At the optB88-vdW//PBE0-D3(BJ) level, the gas-phase reaction TaCl4 → TaCl3 + Cl (remark: a ground state's spin is unsure) shows a reaction enthalpy at 298 K of 425.1 kJ mol⁻¹.
At the CCSD(T)//PBE0-D3(BJ) level, the gas-phase reaction SnH3(OSiMe3) → SnH2 + SiMe3(OH) (remark: not checked against measurements) shows a reaction enthalpy at 298 K of 107.2 kJ mol⁻¹.
At the ωB97M(2)//PBE0-D3(BJ) level, the gas-phase reaction VCp2 + HF → VCpF + CpH (remark: not checked against measurements) shows a reaction enthalpy at 298 K of 85.5 kJ mol⁻¹.
According to r2SCAN+rVV10//PBE0-D3(BJ), the gas-phase reaction Al(CH3CH(CH3)O)Cl2 → Al(CH3CHO)Cl2 + CH3 (remark: not checked against measurements) has a reaction enthalpy at 298 K of 327.1 kJ mol⁻¹.
At the ωB97M-V//ωB97X-D3(BJ) level, the gas-phase reaction HfCpCl3 + C6H5OH → Hf(OC6H5)Cl3 + CpH (second reactant: a molecular model of a phenolic hydroxyl; surface modeled: an oxidised carbon mask, or a resist) (remark: not checked against measurements) shows an enthalpy of reaction at 298 K of 23.3 kJ mol⁻¹, a ΔG_rxn (100 °C, 1 bar) of 16.8 kJ mol⁻¹, a ΔG_rxn (200 °C, 1 bar) of 16.0 kJ mol⁻¹, a ΔG_rxn (300 °C, 1 bar) of 15.5 kJ mol⁻¹ and a ΔG_rxn (400 °C, 1 bar) of 15.1 kJ mol⁻¹.
At the r2SCAN-D4//ωB97X-D3(BJ) level, the gas-phase conversion of NiCl2 to Ni(SiH3)Cl via silylation by SiH4 with release of HCl (remark: not checked against measurements) shows an enthalpy of reaction at 298 K of 126.3 kJ mol⁻¹.
At the rev-vdW-DF2//PBE0-D3(BJ) level, the gas-phase reaction Al(CH3CH(CH2)CH3)2I → AlH(CH3CH(CH2)CH3)I + CH3C(CH2)CH3 (remark: the same calculation in ωB97M-V missed its lab check) shows a reaction enthalpy at 298 K of 100.0 kJ mol⁻¹.
At the PBE0-D3(BJ) level, the gas-phase reaction AlH3 + HF → AlH2F + H2 shows a reaction enthalpy at 298 K of -166.0 kJ mol⁻¹ and a reaction entropy change at 298 K, 1 bar of -10 J/(mol K).